Calculated properties

Crystal; Space group; Case; Functional; Remark; Result
3C-SiC; F-43m; P on C's site, charge +1, no free-carrier scattering, 1e20 defects/cm³; HSE06 (partly with r2SCAN force constants) + T-matrix and Boltzmann transport; the same calculation in r2SCAN missed its lab check on dopants that give free carriers; "average defect scattering rate of 2 THz phonons from mass contrast alone 0.031 ns⁻¹; average defect scattering rate of 3 THz phonons from mass contrast alone 0.17 ns⁻¹; average defect scattering rate of 4 THz phonons from mass contrast alone 0.63 ns⁻¹; average defect scattering rate of 6 THz phonons from mass contrast alone 5.0 ns⁻¹; average defect scattering rate of 8 THz phonons from mass contrast alone 26 ns⁻¹; average defect scattering rate of 12 THz phonons from mass contrast alone 16 ns⁻¹"
wurtzite AlN; P63mc; Cd on Al's site, charge -1, no free-carrier scattering, 1e20 defects/cm³; PBEsol (partly with r2SCAN force constants) + T-matrix and Boltzmann transport; "the same calculation in r2SCAN missed its lab check on dopants that give free carriers; from a small supercell, whose images affect the defect strongly"; "average defect scattering rate of 2 THz phonons from mass contrast alone 1.9 ns⁻¹; average defect scattering rate of 3 THz phonons from mass contrast alone 18 ns⁻¹; average defect scattering rate of 4 THz phonons from mass contrast alone 160 ns⁻¹; average defect scattering rate of 6 THz phonons from mass contrast alone 110 ns⁻¹; average defect scattering rate of 8 THz phonons from mass contrast alone 65 ns⁻¹; average defect scattering rate of 12 THz phonons from mass contrast alone 64 ns⁻¹"
bixbyite In2O3; Ia-3; Cu on In's site, S6-symmetric In site, neutral, 2 unpaired electrons, 1e20 defects/cm³; PBEsol (partly with r2SCAN force constants) + T-matrix and Boltzmann transport; "the same calculation in r2SCAN missed its lab check; leaves out scattering by the defect's spin or reorientation"; "average defect scattering rate of 0.5 THz phonons from mass contrast alone 0.0034 ns⁻¹; average defect scattering rate of 1 THz phonons from mass contrast alone 0.052 ns⁻¹; average defect scattering rate of 1.5 THz phonons from mass contrast alone 0.27 ns⁻¹; average defect scattering rate of 2 THz phonons from mass contrast alone 0.94 ns⁻¹; average defect scattering rate of 3 THz phonons from mass contrast alone 9.4 ns⁻¹; average defect scattering rate of 4 THz phonons from mass contrast alone 20 ns⁻¹"
β-gallium oxide; -; Ga-site B (B_Ga), neutral, B off-center at the tetrahedral Ga site, defect concentration 1 × 10²⁰ cm⁻³; PBEsol (partly with r2SCAN force constants) + T-matrix and Boltzmann transport; the same calculation in r2SCAN missed its lab check; "average defect scattering rate of 1.5 THz phonons from mass contrast alone 0.30 ns⁻¹; average defect scattering rate of 2 THz phonons from mass contrast alone 1.1 ns⁻¹; average defect scattering rate of 3 THz phonons from mass contrast alone 5.1 ns⁻¹; average defect scattering rate of 4 THz phonons from mass contrast alone 19 ns⁻¹; average defect scattering rate of 6 THz phonons from mass contrast alone 47 ns⁻¹"
ZnInGaO4; R3m; Ca on Ga's site, ordered model, charge -1, no free-carrier scattering, 1e20 defects/cm³; r2SCAN + T-matrix and Boltzmann transport; "this method missed its lab check on dopants that give free carriers; the real, disordered material conducts heat much less well"; "average defect scattering rate of 0.5 THz phonons from mass contrast alone 0.0010 ns⁻¹; average defect scattering rate of 1 THz phonons from mass contrast alone 0.016 ns⁻¹; average defect scattering rate of 1.5 THz phonons from mass contrast alone 0.080 ns⁻¹; average defect scattering rate of 2 THz phonons from mass contrast alone 0.23 ns⁻¹; average defect scattering rate of 3 THz phonons from mass contrast alone 0.43 ns⁻¹; average defect scattering rate of 4 THz phonons from mass contrast alone 1.8 ns⁻¹"
GaAs (gallium arsenide); -; As-site Bi (Bi_As), neutral, defect concentration 1 × 10²⁰ cm⁻³; r2SCAN + T-matrix and Boltzmann transport; this method missed its lab check; "average defect scattering rate of 0.5 THz phonons from mass contrast alone 0.044 ns⁻¹; average defect scattering rate of 1 THz phonons from mass contrast alone 1.1 ns⁻¹; average defect scattering rate of 1.5 THz phonons from mass contrast alone 17 ns⁻¹; average defect scattering rate of 2 THz phonons from mass contrast alone 58 ns⁻¹; average defect scattering rate of 3 THz phonons from mass contrast alone 18 ns⁻¹; average defect scattering rate of 4 THz phonons from mass contrast alone 18 ns⁻¹"
GaN (gallium nitride); -; Ga-site Ti (Ti_Ga), net charge +1 per defect, number density 1 x 10^20/cm^3, scattering by free charge carriers excluded; PBEsol (partly with r2SCAN force constants) + T-matrix and Boltzmann transport; "the same calculation in r2SCAN missed its lab check on dopants that give free carriers; from a small supercell, whose images affect the defect strongly"; "average defect scattering rate of 1 THz phonons from mass contrast alone 0.0047 ns⁻¹; average defect scattering rate of 1.5 THz phonons from mass contrast alone 0.024 ns⁻¹; average defect scattering rate of 2 THz phonons from mass contrast alone 0.078 ns⁻¹; average defect scattering rate of 3 THz phonons from mass contrast alone 0.44 ns⁻¹; average defect scattering rate of 4 THz phonons from mass contrast alone 2.1 ns⁻¹; average defect scattering rate of 6 THz phonons from mass contrast alone 15 ns⁻¹"